Simulation summary

LaYTa2O8 (P2, #3) / DFT (PBE) / average electron effective mass: 1.83 m_e
ordered In0.5Al1.5O3 (R3, #146), on the lattice of GaAl3O6 / PBE0 / calculated lowest direct band-gap energy E_dir: 6.586 eV
ScAlP2 (R-3m, #166) / PET-OMAD-S (machine-learned potential) / minimum optical phonon frequency ω_min at the Γ point (imaginary modes negative): 179.4 cm⁻¹
BaHBr (P4/nmm) / DFT (PBE) / crystallographic density Dx: 4.682 g/cm³ / mean NN distance: 2.933 Å / a: 4.559 Å / unit cell dimension c: 7.449 Å / average distance from the H site to its 4 nearest neighbors: 2.694 Å [expt.: density = 4.73 g/cm³ (PbClF type, 298 K), a = 4.57 Å (tP6)]
ordered W0.75Mo0.25S2 (Pmm2, #25), -1.5% biaxial strain in the (010) plane / GFN1-xTB (tight binding) / average electron effective mass: 1.11 m_e
HfTiVN3 (P3m1), -0.8% biaxial strain in the (11-20) plane / DFT (PBE) (remark: doubtful) / electronic density of states near the Fermi level (within about 0.2 eV): 0.509 states/eV per atom / strain energy: 2.176 meV atom⁻¹ / average in-plane normal stress (+ tensile, − compressive): -4.345 GPa
Pb3ZrTi2O9 (Pmm2, #25) / DFT (r2SCAN) / calculated bandgap: 2.46 eV
Pd2HgAg (C2/m), +2% biaxial strain in the (010) plane / DFT (PBEsol) / Fermi-level density of states: 0.448 states/eV per atom / average Fermi velocity: 6.560 10⁵ m/s / strain energy: 9.564 meV atom⁻¹ / average in-plane normal stress (+ tensile, − compressive): 4.408 GPa
SmY2O4Cl (P4/mmm, #123) / DFT (PBE) / crystallographic density Dx: 5.032 g/cm³ / mean NN distance: 2.373 Å / a: 3.939 Å / unit cell dimension c: 9.094 Å / average distance from the Sm site to its 8 nearest neighbors: 2.444 Å
tin(IV) sulfide (Fd-3m, #227), -1.6% uniaxial strain along [111] / DFT (PBEsol) / hole effective mass (harmonic mean over directions): 0.767 m_e / strain energy: 1.586 meV atom⁻¹ / axial stress under uniaxial loading (tensile positive): -1.322 GPa
YGa3 (Pm-3m) / DFT (LDA) (remark: doubtful) / average Fermi velocity: 6.605 10⁵ m/s
ScHgC2 (P4/nmm, #129) / PET-OMat-S (machine-learned potential) / volume per atom: 16.5 Å³ per atom
Co2Pt2TiGe (P-6m2, #187) / DFT (PBEsol) / crystallographic density Dx: 12.72 g/cm³ / mean NN distance: 2.488 Å / a: 4.254 Å / unit cell dimension c: 5.237 Å / average distance from the Ti site to its 11 nearest neighbors: 2.655 Å
ordered Si0.75Ge0.25O2 (C2/m, #12) / vdW-DF2 / volume per atom: 9.0 Å³ per atom
Cu7AuIn4 (P2/m, #10) / DFT (r2SCAN) / volume per atom: 15.2 Å³ per atom
mullite-type Bi2Al4O9, -1.5% biaxial strain in the (001) plane / LAK / hole effective mass (harmonic mean over directions): 1.815 m_e
TaWCSi (C2/m, #12), +1.2% biaxial strain in the (001) plane / SCAN / volume per atom: 13.0 Å³ per atom
ZrGe3O8 (C222, #21) / DFT (PBE) / hole effective mass (harmonic mean over directions): 2.833 m_e
ordered Hf0.5Zr0.25Ti0.25O2 (P-42m, #111), +1.5% uniaxial strain along [100] / DFT (PBEsol) / volume per atom: 10.7 Å³ per atom
Sn3Ge2C (Imm2) / PET-OMat-S (machine-learned potential) / compression modulus: 57 GPa
ordered In0.8Ga0.2P0.2As0.8 (I4mm, #107) / DFT (r2SCAN) / calculated bandgap: 0.00 eV
Ti5V3Si8 (Cmmm, #65) / DFT (PBEsol) / electronic density of states near the Fermi level (within about 0.4 eV): 0.679 states/eV per atom
Ta2NbVO10 (Pm, #6), at 1.5 GPa / DFT (PBE) / volume per atom: 13.6 Å³ per atom
ZnBi2O6 (P42/mnm, #136), +3% biaxial strain in the (001) plane / DFT (PBE) / perpendicular strain ε⊥ along the (001) normal: -2.055 %